Computed values

| formula | space group | system | functional | result |
|---|---|---|---|---|
| Sr3HfTi2O9 | P4/mmm | under biaxial strain of +1% in the (100) plane, other dimensions fixed | DFT (r2SCAN) | mean distance to the nearest neighbour 2.140 Å; shortest distance from Hf to its first shell of neighbours 1.997 Å; longest distance from Hf to its first shell of neighbours 2.103 Å |
| Ni3Cu3Sn2 | Pmm2 | uniaxial strain ∥ [001]: +3.6%, transverse dimensions constant | DFT (PBE) | density of states within about 0.2 eV of the Fermi level 0.593 states/eV per atom; energy relative to the unstrained cell 8.448 meV/atom; uniaxial stress, positive in tension 5.214 GPa |
| L10 FeNi | P4/mmm | - | DFT (PBEsol) | formation energy -0.06 eV/atom |
| NiAs-type MoN | P63/mmc | +2% axial strain in the [1-100] direction | rSCAN | density of states within about 0.2 eV of the Fermi level 0.445 states/eV per atom; mean Fermi velocity 7.189 10⁵ m/s |
| Pb2ZrSnSe6 | Cm | - | PBE0@PBE | calculated band gap 2.04 eV |
| Mn3Fe3Pb2 | P-6m2 | - | DFT-LDA | density of states within about 0.2 eV of the Fermi level 0.806 states/eV per atom; spin polarisation near the Fermi level 43.19 %; largest spin moment on one atom 1.821 μB |
| Ge3SiO8 | R-3 | biaxial ε∥ = +1.2%, (0001) plane | DFT (PBEsol) | lattice constant a 6.601 Å; lattice constant c 8.112 Å; density 6.085 g/cm³; mean distance to the nearest neighbour 1.865 Å; shortest distance from Ge to its first shell of neighbours 1.910 Å; longest distance from Ge to its first shell of neighbours 1.970 Å |
| MnVO4 | P21/c | biaxial ε∥ = +1.6%, (010) plane | MACE-MPA-0 (machine-learned potential) | volume 10.8 Å³/atom |